We ran PBEsol+DMFT on a neutral Mn vacancy (V_{Mn}) in HfMnInS₃ (Cmcm, No. 63) (cell size N_atoms = 36) (remark: not the ground state) and found that its largest lasting moment of a d shell in the paramagnet is 3.999 μB and its largest instantaneous moment of a d shell is 4.090 μB.

We ran HSE06 hybrid DFT on CaMgSn₂P₄O₁₆ (C2/m, No. 12) and found that its median energy of the optical transitions is 13.81 eV.

We ran r2SCAN meta-GGA on a neutral Pb vacancy in KPbIrH6 (P3m1) (72-atom cell) and found that its mean outward shift of the defect site's first shell of neighbours is -0.141 Å and its largest shift of a host atom is 0.701 Å.

When Cu-site Ag (Ag_{Cu}) in MgMnCu₂S₄ (I4̄2m, No. 121) (1 out of 8) is calculated with DFT (PBEsol), the density of states within about 0.4 eV of the Fermi level is 0.365 states/eV per atom, the spin polarisation near the Fermi level is 87.05 %, the net spin moment of the cell is 12 μB and the largest spin moment on one atom is 2.914 μB.

We ran HSE06 hybrid DFT on Ba-site Y (Y_{Ba}) (8-fold site) in Ba₂Sc₂O₅ (P4/mmm, No. 123) (1 out of 8) (remark: doubtful) and found that its net spin moment of the cell is 0.500 μB and its largest spin moment on one atom is 0.019 μB.

We ran DFT-LDA on MnAsSe (P21/c) (remark: doubtful: it includes the strain energy of another functional's geometry) and found that its formation energy is -0.28 eV per atom.

When Pb₆S₅Te (P2/m, No. 10) is calculated with HSE06 hybrid DFT, the calculated band gap is 0.68 eV.

When a neutral O vacancy (V_{O}) (3-fold site) in BaNiSe₂O₈ (R3̄, No. 148) (36-atom supercell, elemental reference states) is calculated with DFT (PBEsol), the formation energy is 0.91 eV.

When a neutral Se vacancy (V_{Se}) (site 7 of 9) in Pt₅Se₉Te (P3m1, No. 156) (cell size N_atoms = 45) is calculated with r2SCAN+D3(BJ), the mean outward shift of the defect site's first shell of neighbours is -0.010 Å and the largest shift of a host atom is 0.150 Å.

We ran HSE12s+SOC on La₃ScO₆ (Amm2, No. 38) and found that its calculated band gap is 5.30 eV.

When the (112̄0) ZrTiAs₂ surface (P6₃mc, No. 186) (film 7.4 angstroms in thickness) is calculated with DFT (PBEsol), the surface energy is 1.59 J/m².

When Sr₃SnGe₂F₁₈ (Immm, No. 71) is calculated with HSE06 hybrid DFT, the calculated band gap is 8.22 eV.